DFT results

## diamond cubic silicon (Fd$\bar{3}$m, #227), substitutional Pt next to substitutional Te (Pt$_{Si}$–Te$_{Si}$), charge +1, spin 1/2, about Cs symmetry, nucleus: Pt with 3 Si at 2.32 to 2.33 Å and 1 Te at 2.59 Å, part of the defect and with the most spin
hybrid DFT (HSE06) results
remark: transition-metal guests' couplings missed their lab check; much of the isotropic part may be the PAW potential's error; the orbital term is left out, and may be large
platinum-195 hyperfine interaction principal value of least magnitude: 325 MHz
intermediate-magnitude principal value of the ¹⁹⁵Pt hyperfine tensor: -560 MHz
largest-magnitude principal ¹⁹⁵Pt HFCC: -577 MHz
¹⁹⁵Pt isotropic hyperfine coupling, core-polarization part: -84.9 MHz

## monoclinic zirconia (P2$_1$/c, #14), Cl-on-O substitution next to a N-on-O substitution (Cl$_{O}$–N$_{O}$), charge +1, spin 1/2, on the O site with 3 Zr at a mean 2.09 Å and the O site with 3 Zr at a mean 2.09 Å, about C1 symmetry, nucleus: Zr with 5 O at 2.04 to 2.24 Å, 1 N at 2.16 Å and 1 Cl at 2.63 Å, 2.16 Å from the atom with the most spin
hybrid DFT (HSE06) results
remark: this charge is never the stable one; the isotropic part is numerically unsure by about 3 MHz; the isotropic part lacks core polarization
a$_{iso}$(⁹¹Zr): 13.9 MHz

## the aqueous oxidation of the Si-Si bond of SiH2F-SiH3 (a cluster model of silicon) by H2O2 with F⁻, 3 further explicit waters, etchant at 1 mol/L, its parts already together, multistep oxidation
ωB97M-V/SMD//B3LYP-D4 results
remark: this method missed its lab check; no saddle was found, so a constrained structure stands in for it
G$_{rel}$ of the Si–O bond-forming, H-transfer transition state TS1 (25 °C, zero at separated reactants): 39.1 kJ mol⁻¹

## an O vacancy near the interface of amorphous La2O3 on amorphous HfO2, 5.2 Å into the amorphous HfO2 from interface 2, at a site bonded to 3 Hf
DFT (r2SCAN) results
remark: one site in one model; the glass itself may hold the carrier; not converged with the cell's size; the same calculation in HSE06 missed its lab check
E(0/-1) − E$_V$, with E$_V$ of amorphous La$_2$O$_3$: 3.35 eV

## CH$_3$CH$_2$I* → C$_2$H$_5$* + I* on Mo(110) precovered with 10.7 O/nm², 1.12 nm² surface supercell
RPBE//rev-vdW-DF2 results
remark: the layer has a lower arrangement that the search missed; the barrier may be too high, as the path starts above the reactants' lowest state; the layer rearranges into a higher form than its reference, and a lower one may exist; any barrier to entering the layer is left out
transition-state energy relative to the gas-phase reactant: 0.97 eV

## monoclinic hafnium oxide (P2$_1$/c, #14), Ti-on-Hf substitution next to Li in an interstitial position (Ti$_{Hf}$–Li$_{i}$), ground-state structure at each charge state q
DD-r²SCAN results
remark: the supercell may bias an open shell's anisotropy; not checked against measurements
algebraically smallest eigenvalue of P$_{ij}$, the elastic dipole tensor, in the -1 charge state with E$_F$ at the valence-band edge (positive if the crystal expands): -0.3 eV
middle eigenvalue of the elastic dipole tensor, charge state -1, E$_F$ at the valence band maximum (positive for lattice expansion): 1.6 eV
largest elastic dipole eigenvalue at charge -1, Fermi energy at the valence-band maximum (positive if the lattice expands): 11.5 eV

## Ni(111) with 1.2 Br/nm² on the terrace, etch step *NiBr + *Br → NiBr2(g) (the Ni is an adatom, and takes Br from the terrace), surface unit cell of 0.83 nm²
RPBE//r²SCAN+rVV10 results
remark: not checked against measurements; a higher saddle may lie on the way; the open-shell product is less sure
effective activation energy E$_a$,eff (largest uphill climb from any state to a later one, desorption included): 1.93 eV

## [Zr(C$_6$H$_4$NO$_2$)(OH)$_3$(H$_2$O)] dissolved in water, distorted octahedral, singlet, ligand bound by 1 carboxyl O and 1 ring N; ligand, in any protonation state: picolinate
ωB97M-V/SMD//B3LYP-D4 with no outer waters results
IAO charge on Zr: 1.70 e
intrinsic atomic orbital charge on the picolinate ligand: -0.49 e
⟨q$_{IAO}$⟩ of the OH ligands: -0.45 e
q$_{IAO}$(H2O ligand): 0.16 e
net atomic charge of the most positive H from IAO population analysis: 0.437 e